ZnSiN2 (11-20) (R-3m), 7.1 Å thick film by PBEsol => specific surface energy 2.4 J/m²
rock salt AlN (110), 4.3 Å thick film by PET-MAD-S 1.6 (machine-learned potential) => specific surface energy 3.8 J/m²
B2 HfRu (110) (Pm-3m), 9.1 Å thick film by revPBE (remark: doubtful: it includes the strain energy of another functional's geometry) => specific surface energy 2.1 J/m²
β-Ge3N4 (0001), 7.7 Å thick film by PET-MAD-S 1.6 (machine-learned potential) => specific surface energy 2.3 J/m²